- Ga3Al2As2Sb3 (Cm, no. 8), neutral antisite gallium on the aluminum sublattice, 30-atom cell: HSE06@PBE calculated width of the largest electronic gap close to E_F 0.894 eV, calculated E_gap (HOMO-LUMO) 0.894 eV